First-principles data

Formula & System & Method & Remark & Quadrupole coupling C_Q of ¹⁷O [MHz] & Field-gradient asymmetry η \\
\hline
InGaZnO$_4$ (amorphous, low density, 5.24 g/cm³) & O atom (of a hydroxyl; neighbours In at 2.17 Å (which has 6 O), In at 2.17 Å (6 O); H at 0.973 Å; 0.97 Å from the defect) at interstitial H (charge +1; as a hydroxyl; nearest metals In at 2.4 Å, In at 2.6 Å, Ga at 2.9 Å, Ga at 3.0 Å and Zn at 3.2 Å) & DFT-r2SCAN & such values missed their lab check; a learned potential made the glass & -5.73 & 0.68 \\